Within r²SCANh, Cu16Cd7PdO32 (I-4, No. 82) is found to have a calculated density of 6.84 g/cm3 and an E_hull (compound itself excluded from the hull) of 49 meV/atom.

Within DFT-r2SCAN, KGeSb (P6_3mc, No. 186) is found to have a calculated density of 4.02 g/cm3, an E_hull (compound itself excluded from the hull) of 49 meV/atom and a cohesive energy E_c of 2.76 eV atom⁻¹.